## Mn4GaAlB4 in C2/m, +1.5% biaxial strain in the (010) plane
DFT (PBEsol) results
net spin moment: 0.2 μ_B/atom

## MnIr₂Au in Pmm2, #25, on the lattice of MnCo2Au
DFT (PBE) results
net spin moment: 0.8 μ_B/atom